[DFT (r2SCAN)] Ca2ZnO2I2 [C2/m]: E_onset (α = 10 μm⁻¹) = 4.621 eV, optical reflectivity at a wavelength of 589 nm = 13.16 %, index of refraction at 589 nm = 2.139, extinction coefficient κ (λ = 589 nm) = 0.000, index of refraction at 193 nm = 2.514, extinction coefficient κ (λ = 193 nm) = 1.530
[hybrid DFT (HSE06)] Al3AuO6 [P-1], at 2 GPa: E_onset (α = 10 μm⁻¹) = 3.976 eV, optical reflectivity at a wavelength of 589 nm = 11.90 %, index of refraction at 589 nm = 2.053, extinction coefficient κ (λ = 589 nm) = 0.000, index of refraction at 193 nm = 1.929, extinction coefficient κ (λ = 193 nm) = 0.631
[mBJ] rhombohedral LaSiO [R-3m]: E_onset (α = 10 μm⁻¹) = 1.798 eV, optical reflectivity at a wavelength of 589 nm = 31.08 %, index of refraction at 589 nm = 3.237, extinction coefficient κ (λ = 589 nm) = 0.913, index of refraction at 193 nm = 1.651, extinction coefficient κ (λ = 193 nm) = 1.745
[revPBE0] rhombohedral Al2Zn3S5Se [R3], ε_biax = +3% in the (0001) plane, all other strains zero: E_onset (α = 10 μm⁻¹) = 4.920 eV, optical reflectivity at a wavelength of 589 nm = 14.12 %, index of refraction at 589 nm = 2.204, extinction coefficient κ (λ = 589 nm) = 0.000, index of refraction at 193 nm = 3.268, extinction coefficient κ (λ = 193 nm) = 0.973
[TPSSh] orthorhombic MnSc2TeO8 [Cmmm], alternating spin-up and spin-down (110) planes: E_onset (α = 10 μm⁻¹) = 3.282 eV, optical reflectivity at a wavelength of 589 nm = 16.36 %, index of refraction at 589 nm = 2.359, extinction coefficient κ (λ = 589 nm) = 0.002, index of refraction at 193 nm = 2.180, extinction coefficient κ (λ = 193 nm) = 0.893
[hybrid DFT (HSE06)] rhombohedral CsClF6 [R-3]: E_onset (α = 10 μm⁻¹) = 4.671 eV, optical reflectivity at a wavelength of 589 nm = 6.724 %, index of refraction at 589 nm = 1.700, extinction coefficient κ (λ = 589 nm) = 0.000
[DFT (PBEsol)] tetragonal TiHfGe2O8 [I-4]: E_onset (α = 10 μm⁻¹) = 2.806 eV, optical reflectivity at a wavelength of 589 nm = 19.41 %, index of refraction at 589 nm = 2.575, extinction coefficient κ (λ = 589 nm) = 0.000, index of refraction at 193 nm = 2.204, extinction coefficient κ (λ = 193 nm) = 1.282
[hybrid DFT (HSE06)] rhombohedral RbIF6 [R-3m]: E_onset (α = 10 μm⁻¹) = 4.984 eV, optical reflectivity at a wavelength of 589 nm = 6.245 %, index of refraction at 589 nm = 1.666, extinction coefficient κ (λ = 589 nm) = 0.000, index of refraction at 193 nm = 1.002, extinction coefficient κ (λ = 193 nm) = 0.088
[DFT (r2SCAN)] orthorhombic BeCd2Te3 (beryllium cadmium telluride) [Cmc21], lattice parameters set to BeHg2Te3 values: E_onset (α = 10 μm⁻¹) = 2.909 eV, optical reflectivity at a wavelength of 589 nm = 26.72 %, index of refraction at 589 nm = 3.139, extinction coefficient κ (λ = 589 nm) = 0.050, index of refraction at 193 nm = 1.554, extinction coefficient κ (λ = 193 nm) = 2.349
[DFT (PBEsol)] orthorhombic MgRb2IBr3 [Immm], at a pressure of 1.5 GPa: E_onset (α = 10 μm⁻¹) = 4.915 eV, optical reflectivity at a wavelength of 589 nm = 10.23 %, index of refraction at 589 nm = 1.941, extinction coefficient κ (λ = 589 nm) = 0.000, index of refraction at 193 nm = 2.601, extinction coefficient κ (λ = 193 nm) = 1.014
[LAK] Xe [P63/mmc]: E_onset (α = 10 μm⁻¹) = 7.156 eV, optical reflectivity at a wavelength of 589 nm = 4.006 %, index of refraction at 589 nm = 1.500, extinction coefficient κ (λ = 589 nm) = 0.000, index of refraction at 193 nm = 1.809, extinction coefficient κ (λ = 193 nm) = 0.012 [measured: Xe (solid, Fm-3m): refractive index = 1.443 (at 546.1 nm, solid at the triple point)]
[DFT (PBEsol)] SrGeP2O8 [C2/m], -1.2% biaxial strain in the (001) plane: E_onset (α = 10 μm⁻¹) = 5.660 eV, optical reflectivity at a wavelength of 589 nm = 8.084 %, index of refraction at 589 nm = 1.795, extinction coefficient κ (λ = 589 nm) = 0.000, index of refraction at 193 nm = 2.108, extinction coefficient κ (λ = 193 nm) = 0.335
[DFT (r2SCAN)] monoclinic TlZnI3 (thallium zinc iodide) [C2/m]: E_onset (α = 10 μm⁻¹) = 3.607 eV, optical reflectivity at a wavelength of 589 nm = 16.74 %, index of refraction at 589 nm = 2.385, extinction coefficient κ (λ = 589 nm) = 0.000, index of refraction at 193 nm = 1.623, extinction coefficient κ (λ = 193 nm) = 1.254
[hybrid DFT (HSE06)] PbBiSe2F [P4/nmm]: E_onset (α = 10 μm⁻¹) = 1.558 eV, optical reflectivity at a wavelength of 589 nm = 39.04 %, index of refraction at 589 nm = 3.685, extinction coefficient κ (λ = 589 nm) = 1.493, index of refraction at 193 nm = 1.499, extinction coefficient κ (λ = 193 nm) = 2.003
[hybrid DFT (HSE06)] tetragonal ScLaOS2 [P4/nmm], lattice parameters set to LaScOSe2 values: E_onset (α = 10 μm⁻¹) = 3.367 eV, optical reflectivity at a wavelength of 589 nm = 19.25 %, index of refraction at 589 nm = 2.563, extinction coefficient κ (λ = 589 nm) = 0.020, index of refraction at 193 nm = 1.958, extinction coefficient κ (λ = 193 nm) = 1.198
[hybrid DFT (HSE06)] hexagonal CuCNSe [P63mc]: E_onset (α = 10 μm⁻¹) = 4.228 eV, optical reflectivity at a wavelength of 589 nm = 13.91 %, index of refraction at 589 nm = 2.190, extinction coefficient κ (λ = 589 nm) = 0.000, index of refraction at 193 nm = 1.534, extinction coefficient κ (λ = 193 nm) = 1.181
[hybrid DFT (HSE06)] rhombohedral MgLa2HfO6 (magnesium lanthanum hafnium oxide) [R3]: E_onset (α = 10 μm⁻¹) = 6.739 eV, optical reflectivity at a wavelength of 589 nm = 12.35 %, index of refraction at 589 nm = 2.084, extinction coefficient κ (λ = 589 nm) = 0.000, index of refraction at 193 nm = 2.754, extinction coefficient κ (λ = 193 nm) = 0.005
[r2SCAN+rVV10] Sn3HfS3Se5 [P3m1], +1% biaxial strain in the (0001) plane: E_onset (α = 10 μm⁻¹) = 2.050 eV, optical reflectivity at a wavelength of 589 nm = 32.90 %, index of refraction at 589 nm = 3.607, extinction coefficient κ (λ = 589 nm) = 0.526, index of refraction at 193 nm = 2.097, extinction coefficient κ (λ = 193 nm) = 2.477
[hybrid DFT (HSE06)] tetragonal SnZrSi2O8 [I-4]: E_onset (α = 10 μm⁻¹) = 5.496 eV, optical reflectivity at a wavelength of 589 nm = 10.39 %, index of refraction at 589 nm = 1.952, extinction coefficient κ (λ = 589 nm) = 0.000, index of refraction at 193 nm = 2.245, extinction coefficient κ (λ = 193 nm) = 0.295
[TASK] tetragonal Mg5S4Te [I-4]: E_onset (α = 10 μm⁻¹) = 5.666 eV, optical reflectivity at a wavelength of 589 nm = 9.844 %, index of refraction at 589 nm = 1.914, extinction coefficient κ (λ = 589 nm) = 0.000, index of refraction at 193 nm = 2.819, extinction coefficient κ (λ = 193 nm) = 0.376
[QSGW] GaAlPAs [Pmm2]: E_onset (α = 10 μm⁻¹) = 3.403 eV, optical reflectivity at a wavelength of 589 nm = 26.77 %, index of refraction at 589 nm = 3.145, extinction coefficient κ (λ = 589 nm) = 0.000, index of refraction at 193 nm = 2.145, extinction coefficient κ (λ = 193 nm) = 2.903
[hybrid DFT (HSE06)] trigonal YGeTaO6 [P312], (0001) plane strained biaxially by -3%: E_onset (α = 10 μm⁻¹) = 6.059 eV, optical reflectivity at a wavelength of 589 nm = 10.85 %, index of refraction at 589 nm = 1.983, extinction coefficient κ (λ = 589 nm) = 0.000, index of refraction at 193 nm = 2.829, extinction coefficient κ (λ = 193 nm) = 0.542
[DFT (r2SCAN)] orthorhombic Rb2GeClBr3 [Immm], lattice parameters set to Cs2GeClBr3 values: E_onset (α = 10 μm⁻¹) = 2.001 eV, index of refraction at 589 nm = 2.233, index of refraction at 193 nm = 1.484, extinction coefficient κ (λ = 193 nm) = 0.479
[hybrid DFT (HSE06)] spinel nickel germanate, at a pressure of 7.5 GPa: E_onset (α = 10 μm⁻¹) = 5.340 eV, optical reflectivity at a wavelength of 589 nm = 9.977 %, index of refraction at 589 nm = 1.923, extinction coefficient κ (λ = 589 nm) = 0.000, extinction coefficient κ (λ = 193 nm) = 0.482
[DFT (r2SCAN)] trigonal Na2TeF6 [P312]: E_onset (α = 10 μm⁻¹) = 4.277 eV, optical reflectivity at a wavelength of 589 nm = 5.928 %, index of refraction at 589 nm = 1.644, extinction coefficient κ (λ = 589 nm) = 0.000, index of refraction at 193 nm = 1.142, extinction coefficient κ (λ = 193 nm) = 0.006
[PBE0] rhombohedral CuSiPS [R3m], lattice parameters set to CuSiAsS values: E_onset (α = 10 μm⁻¹) = 2.686 eV, optical reflectivity at a wavelength of 589 nm = 26.81 %, index of refraction at 589 nm = 3.146, extinction coefficient κ (λ = 589 nm) = 0.070, index of refraction at 193 nm = 2.609, extinction coefficient κ (λ = 193 nm) = 2.199
[DFT (PBEsol)] rhombohedral Sn4SO7 [R3]: E_onset (α = 10 μm⁻¹) = 2.695 eV, optical reflectivity at a wavelength of 589 nm = 21.14 %, index of refraction at 589 nm = 2.659, extinction coefficient κ (λ = 589 nm) = 0.315, index of refraction at 193 nm = 2.352, extinction coefficient κ (λ = 193 nm) = 1.005
[DFT (r2SCAN)] rhombohedral Zn3Be2S4Te [R3m]: E_onset (α = 10 μm⁻¹) = 4.154 eV, optical reflectivity at a wavelength of 589 nm = 19.00 %, index of refraction at 589 nm = 2.545, extinction coefficient κ (λ = 589 nm) = 0.007, index of refraction at 193 nm = 2.957, extinction coefficient κ (λ = 193 nm) = 2.134
[DFT (PBEsol)] rhombohedral Tl6WO12 (thallium tungsten oxide) [R-3], strained +4.5% in shear between [11-20] and [0001]: E_onset (α = 10 μm⁻¹) = 2.029 eV, optical reflectivity at a wavelength of 589 nm = 29.64 %, index of refraction at 589 nm = 3.281, extinction coefficient κ (λ = 589 nm) = 0.572, index of refraction at 193 nm = 1.774, extinction coefficient κ (λ = 193 nm) = 0.818
[hybrid DFT (HSE06)] Cs6OSe2 [P-3m1], at 0.5 GPa: E_onset (α = 10 μm⁻¹) = 3.603 eV, optical reflectivity at a wavelength of 589 nm = 12.26 %, index of refraction at 589 nm = 2.078, extinction coefficient κ (λ = 589 nm) = 0.000, index of refraction at 193 nm = 1.517, extinction coefficient κ (λ = 193 nm) = 1.086
[DFT (r2SCAN)] orthorhombic Mg2WO5 (magnesium tungsten oxide) [Cmcm]: E_onset (α = 10 μm⁻¹) = 3.906 eV, optical reflectivity at a wavelength of 589 nm = 13.79 %, index of refraction at 589 nm = 2.182, extinction coefficient κ (λ = 589 nm) = 0.000, index of refraction at 193 nm = 1.447, extinction coefficient κ (λ = 193 nm) = 0.794
[hybrid DFT (HSE06)] rhombohedral KRbSn2O3 (potassium rubidium tin oxide) [R-3m]: E_onset (α = 10 μm⁻¹) = 3.174 eV, index of refraction at 193 nm = 1.548, extinction coefficient κ (λ = 193 nm) = 0.666